DFT results

| compound | symmetry | case | method | remark | initial-state Ge 2p binding-energy shift from the perfect crystal (one atom 0.9 Å from the defect's centre) [eV] | initial-state O 1s binding-energy shift from the perfect crystal (mean over 2 atoms 2.4 Å from the defect's centre) [eV] | initial-state O 1s binding-energy shift from the perfect crystal (mean over 2 atoms 3.0 Å from the defect's centre) [eV] | initial-state O 1s binding-energy shift from the perfect crystal (one atom 3.8 Å from the defect's centre) [eV] | initial-state O 1s binding-energy shift from the perfect crystal (mean over 2 atoms 3.9 Å from the defect's centre) [eV] | initial-state Ge 2p binding-energy shift from the perfect crystal (one atom 4.3 Å from the defect's centre) [eV] |
|---|---|---|---|---|---|---|---|---|---|---|
| alpha-quartz GeO2 | P3121 | vacancy of O next to a vacancy of O, charge +2 | r2SCAN | such values missed their lab check; an unsure alignment | -0.06 | 0.03 | 0.66 | 0.80 | 1.23 | 1.53 |